Computed values

Q: What does r2SCAN give for the 119Sn Mössbauer spectrum of Ca₂In₃Sn₄ (C2/m, no. 12)?
A: The ⟨δ⟩ relative to CaSnO₃ or SnO₂ is 2.43 mm/s.